CsKO8Cl2 (R-3m) | WC (remark: doubtful: it includes the strain energy of another functional's geometry) | formation energy per atom: -0.69 eV per atom
Ba2SnTe3 (P-3m1) | DFT-HSE06 | unit cell dimension a: 4.827 Å | lattice constant c: 11.86 Å | crystallographic density Dx: 5.386 g/cm3 | nearest-neighbor distance averaged over all atoms: 3.384 Å | shortest nearest-neighbor distance: 3.284 Å
Ti3Ta2Al2C3 (R-3m), neutral aluminum-on-titanium antisite defect (6-fold site), 40-atom cell, from the pure elements | DFT-PBEsol | formation enthalpy: 2.91 eV
InGa3P4 (Pm-3m) | BEEF-vdW | average volume per atom: 18.5 Å³/atom
Heusler FeCo2Ga | DFT-r2SCAN | unit cell dimension a: 5.668 Å | crystallographic density Dx: 8.879 g/cm3 | nearest-neighbor distance averaged over all atoms: 2.454 Å | average distance from Ga to its 8 nearest neighbors: 2.454 Å [expt.: a = 5.737 Å (L2_1)]
Ti2GaN (P63/mmc), Ta substituting for Ti, 1 in 16 | DFT-PBEsol | density of states N(E) averaged over approximately EF ± 0.4 eV: 0.425 states/eV per atom
Hf2CuGe, film with its surfaces parallel to the (010) planes, about 8 Å thick (on the ordered crystal's own axes) | WC | WF: 3.79 eV
La4Au2Ag3 (P-3m1) | DFT-PBEsol | bulk modulus B: 64 GPa